| crystal | symmetry | theory | result |
|---|---|---|---|
| Sr3Pd2Sn2 | Pbcm | r²SCAN | N_4d(EF) of Sr in states/(eV·Sr atom) 0.25; N_4d(EF) of Pd in states/(eV·Pd atom) 0.21; N_5s(EF) of Sn in states/(eV·Sn atom) 0.020; N_5p(EF) of Sn in states/(eV·Sn atom) 0.54 |
| LiCdBO3 | P-1 | r²SCAN | conduction-band density-of-states effective mass 0.48 m_e; electron effective density of states (Nc) at 300 K 8.5e+18 cm⁻³; ΔE to next CB 3.18 eV; mh* 4.3 m_e; valence band DOS mass 7.3 m_e; NV (300 K) 5e+20 cm⁻³ |
| Mg2NbNi3Sb3 | Cc | r²SCAN | energy above the ground-state hull 0.0 meV per atom; atomization energy per atom 3.99 eV per atom; crystallographic density Dx 6.98 g/cm³; ΔEf with SOC -0.492 eV per atom |
| LaPdZn | P63/mmc | r²SCAN | volume per atom 22.5 Å3/atom |
| CsK3Ag2Sb2 | Pm | r2SCAN+rVV10 | volume per atom 35.4 Å3/atom |
| Sc2WRh5B2 | P4/mbm | r²SCAN | real dielectric function ε1(633 nm) 7.2; dielectric loss factor ε″ at 633 nm wavelength 17 |
| YMgAl3 | Cmcm | r²SCAN | real dielectric function ε1(633 nm) 1.5; dielectric loss factor ε″ at 633 nm wavelength 27 |
| Nb3Ru4Ge | R-3m | r²SCAN | Ge 4p PDOS per atom integrated over occupied states 2.8; DOS-weighted average of E − EF over occupied Ge 4p states -4.88 eV |
| BSCCO-2212 (Bi-2212) | Ccc2 | r2SCAN+U+rVV10 | net magnetization 0.00 Bohr magnetons per atom |
| Ca2RuN2 | C2/m | r²SCAN | maximum spin moment within an atomic sphere 0.68 μ_B |
| BaSrSnGe | Amm2 | r²SCAN | minimum Sn–Ge interatomic distance 2.81 Å; minimum Sr–Sn interatomic distance 3.46 Å; minimum Ba–Ge interatomic distance 3.47 Å |
| LaYIn | P63/mmc | r²SCAN | L* value 77; CIELAB a* 2; colour coordinate b* 3; CIELAB chroma C* 3 |